Calculated properties

| Compound | Symmetry | System | Functional | Remark | ΔE_f [eV] |
|---|---|---|---|---|---|
| trigonal NbW3S7Te | No. 156 | neutral sulfur vacancy defect (VS) (site 1 of 7), relative to the pure elements, supercell of 36 atoms | DFT-LDA | doubtful: it includes the strain energy of another functional's geometry | 4.36 |
| monoclinic Li3AlGa2O6 | No. 12 | neutral lithium vacancy defect (VLi) (site 2 of 2), relative to the pure elements, supercell of 36 atoms | DFT-LDA | doubtful: it includes the strain energy of another functional's geometry | 5.40 |
| trigonal SrSn2Se3 | No. 164 | neutral native strontium interstitial (Sr_i), relative to the pure elements, supercell of 24 atoms | HSE06 hybrid DFT | doubtful: it includes the strain energy of another functional's geometry | -1.02 |
| tetragonal Ti2Pd2Au2InAl | No. 115 | neutral aluminum vacancy defect (VAl), relative to the pure elements, supercell of 32 atoms | HSE06 hybrid DFT | doubtful: it includes the strain energy of another functional's geometry | 2.60 |
| Chevrel phase CeMo6Se8 | No. 148 | neutral antisite molybdenum on the selenium sublattice (MoSe) (3-fold site), relative to the pure elements, supercell of 30 atoms | DFT (PBEsol) | doubtful | 5.20 |
| tetragonal Au2AgAl | No. 123 | neutral silver vacancy defect (VAg), relative to the pure elements, supercell of 32 atoms | r²SCAN+SOC | - | 0.71 |
| triclinic Pb5SnSSe5 | No. 1 | neutral selenium vacancy defect (VSe) (site 2 of 5), relative to the pure elements, supercell of 36 atoms | DFT (PBEsol) | - | 2.24 |
| rhombohedral Ga2Al2NP3 | No. 160 | neutral phosphorus vacancy defect (VP) (next to 1 Al and 3 Ga), relative to the pure elements, supercell of 32 atoms | DFT-LDA | doubtful: it includes the strain energy of another functional's geometry | 3.13 |
| trigonal MgPb2Se3 | No. 164 | neutral antisite lead on the selenium sublattice (PbSe) (site 4 of 4), relative to the pure elements, supercell of 48 atoms | r2SCAN meta-GGA | - | 4.06 |
| monoclinic Nb2Se9 | No. 15 | neutral selenium vacancy defect (VSe) (site 5 of 5), Se-rich limit, 44-atom supercell | r²SCAN+rVV10 | doubtful: it includes the strain energy of another functional's geometry | 1.01 |
| tetragonal TiNbRu6 | No. 123 | neutral ruthenium vacancy defect (VRu) (next to 4 Nb and 8 Ru), relative to the pure elements, supercell of 32 atoms | r2SCAN meta-GGA | - | 2.05 |
| orthorhombic WCr2BiO8 | No. 65 | neutral chromium vacancy defect (VCr), relative to the pure elements, supercell of 24 atoms | DFT (PBEsol) | doubtful | 4.54 |
| monoclinic MgCd2Zn4S7 | No. 8 | neutral antisite zinc on the cadmium sublattice (ZnCd) (site 2 of 2), relative to the pure elements, supercell of 28 atoms | MACE-MPA-0 (machine-learned potential) | - | -0.32 |
| MnO2 | Pnnm | neutral Mn vacancy, 24-atom cell, O-rich | HSE06 hybrid DFT | doubtful: it includes the strain energy of another functional's geometry | 7.61 |
| monoclinic Ir2Ga | No. 10 | neutral gallium vacancy defect (VGa), Ga-rich limit, 24-atom supercell | HSE06 hybrid DFT | doubtful: it includes the strain energy of another functional's geometry | 3.16 |
| cubic NaSr4B3N6 | No. 229 | neutral native strontium interstitial (Sr_i), relative to the pure elements, supercell of 28 atoms | SCAN+rVV10 | doubtful: it includes the strain energy of another functional's geometry | 5.87 |